Computed values

Within HSE06+D3(BJ), a sheet of Ti2SbTe2 (space group R-3m) (3 layers) is found to have a calculated E_g of 0.00 eV.

The (100) surface of SrRhSn (space group P4/nmm) (9.0 Å film) was studied in PBEsol, where its E_surf equals 0.77 J/m^2.

Within PET-OMat-S (machine-learned potential), the (001) surface of Pd6Al5 (space group Immm) (19.3 Å film) is found to have an E_surf of 1.19 J/m^2.

The (100) surface of Zr2TiN (space group Immm) (8.2 Å film) was studied in r²SCAN, where its E_surf equals 2.38 J/m^2.

Y substituting for Sc in ScRhIn5 (space group P4/mmm) (1 in 4) was studied in PBEsol, where its electronic density of states near the Fermi level (within about 0.4 eV) equals 0.347 states/eV per atom.

Ti2PtAl3 (space group P63/mmc) was studied in r²SCAN, where its mass density equals 6.557 g/cm3, its mean nearest-neighbour distance equals 2.675 Å, its lattice constant a equals 5.180 Å, its unit-cell parameter c equals 8.102 Å and its mean nearest-neighbour (NN) distance of titanium for a coordination number of 16 equals 3.025 Å.

ZrTiPd (space group I4mm) was studied in PBEsol+DMFT, where its largest persistent d-electron local moment in the paramagnet equals 0.169 Bohr magnetons, its largest instantaneous d-shell magnetic moment equals 1.651 Bohr magnetons and its mass enhancement m*/m equals 1.111.

Within r²SCAN, As substituting for Al in Ca4Al6O13 (space group I-43m) (8.33% As) is found to have a calculated largest spacing between adjacent energy levels near the Fermi level of 3.611 eV and a calculated energy gap between occupied and unoccupied states of 3.611 eV.

Ca4GeTe4S (space group I4) was studied in TPSS, where its calculated E_g equals 1.75 eV.

Within LAK, ZrTiMoPd (space group F-43m) is found to have an electronic density of states near the Fermi level (within about 0.4 eV) of 0.522 states/eV per atom.

Within PBEsol, the (100) surface of PdAgF4 (space group C2/m) (7.1 Å film) (remark: doubtful) is found to have a vacuum work function of 6.51 eV.

The (001) surface of Hf2CrN3 (space group I4/mmm) (6.6 Å film) was studied in r²SCAN, where its vacuum work function equals 2.26 eV.